First-principles data

Compound	Space group	System	Functional	Remark	Surface energy σ [J m⁻²]	measured
Pt4InSb	C2/m	(010) surface, 4.0 Å film	r²SCAN	doubtful: it includes the strain energy of another functional's geometry	1.5	-
SrHf5	P2/m	(110) surface, 11.1 Å film	r²SCAN	-	1.3	-
ordered Ge0.5SiSn0.5C(100) slab	Imm2, orthorhombic	9.3 Å thick film	GGA-PBEsol	-	1.7	-
TiNbCN(010) slab	C2/m, monoclinic	6.1 Å thick film	r²SCAN	-	3.1	-
β-TaNO(001) slab	-	7.7 Å thick film	r²SCAN	doubtful: it includes the strain energy of another functional's geometry	1.8	-
ordered PdSi0.5Ge0.5(001) slab	P2_1, monoclinic	10.7 Å thick film	PET-OMat-S (machine-learned potential)	-	0.6	-
CoNi2Al3(10-10) slab	P-3m1, trigonal	10.5 Å thick film	MACE-MPA-0 (machine-learned potential)	-	2.0	-
CoNi2Si6(100) slab	I4/mmm, tetragonal	7.6 Å thick film	GGA-PBE	-	1.4	-
CeCo2Si2	I4/mmm	(100) surface, 3.9 Å film	GGA-PBE	doubtful: it includes the strain energy of another functional's geometry	1.8	-
CoB(001) slab	Pnma, orthorhombic	3.9 Å thick film	PET-OMat-S (machine-learned potential)	-	2.9	-
ordered In0.5Ga0.5Sb(11-20) slab	P3m1, trigonal	6.8 Å thick film	GGA-PBE	-	0.3	-
K2MoCl6(111) slab	Fm-3m, cubic	22.5 Å thick film	PET-OMat-S (machine-learned potential)	-	0.0	-
WAl12(001) slab	Im-3, cubic	11.3 Å thick film	PET-OMat-S (machine-learned potential)	-	1.2	-
TiSi(10-10) slab	P6_3/mmc, hexagonal	8.9 Å thick film	GGA-PBEsol	-	1.5	-
NaSnN(11-20) slab	P6_3mc, hexagonal	6.6 Å thick film	DFT-LDA	doubtful: it includes the strain energy of another functional's geometry	0.9	-
W2MoSi6(001) slab	C222, orthorhombic	13.2 Å thick film	r2SCAN+D3(BJ)	-	2.6	-
γ-TiCu	P4/nmm	(101) surface, 8.3 Å film	GGA-PBEsol	-	2.7	-
monoclinic HfO2	P21/c	(010) surface, 10.4 Å film	MACE-MPA-0 (machine-learned potential)	-	2.4	-
Ti2NiSn	Ama2	(100) surface, 4.6 Å film	GGA-PBEsol	doubtful: it includes the strain energy of another functional's geometry	1.5	-
Al3Zn(111) slab	Pm-3m, cubic	9.3 Å thick film	GGA-PBE	-	0.7	-
TiRuNiAl	P4mm	(110) surface, 6.4 Å film	GGA-PBE	doubtful: it includes the strain energy of another functional's geometry	1.9	-
V2TaMoC4(010) slab	C2/m, monoclinic	4.5 Å thick film	vdW-DF-cx	doubtful: it includes the strain energy of another functional's geometry	3.6	-
NiAl(11-20) slab	R-3m, rhombohedral	6.8 Å thick film	PET-OMat-S (machine-learned potential)	-	1.6	-
Pb2SnSe3(11-20) slab	P-3m1, trigonal	4.3 Å thick film	DFT-LDA	doubtful: it includes the strain energy of another functional's geometry	0.3	-
bcc Fe(001) slab	Im-3m, cubic	8.4 Å thick film	optB88-vdW	doubtful: it includes the strain energy of another functional's geometry	2.8	Fe (bcc, Im-3m): mean surface energy = 2.1 J/m²
CoTi(110) slab	Pm-3m, cubic	8.3 Å thick film	r²SCAN	doubtful: it includes the strain energy of another functional's geometry	1.8	-
ordered InP0.8Sb0.2(100) slab	I-4m2, tetragonal	4.3 Å thick film	GGA-PBEsol	-	0.5	-
BaSeS(010) slab	Cc, monoclinic	9.8 Å thick film	r²SCAN	doubtful: it includes the strain energy of another functional's geometry	0.6	-
PdSi(001) slab	P4/nmm, tetragonal	15.1 Å thick film	SevenNet-0 (machine-learned potential)	-	1.1	-
Zr3Al	Pm-3m	(111) surface, 7.6 Å film	GGA-PBE	-	1.7	-
PtNiSn2(010) slab	Pnnm, orthorhombic	10.6 Å thick film	GGA-PBE	-	0.9	-
ordered Hf0.5Ti0.5N(110) slab	P4/mmm, tetragonal	4.3 Å thick film	DFT-LDA	-	1.8	-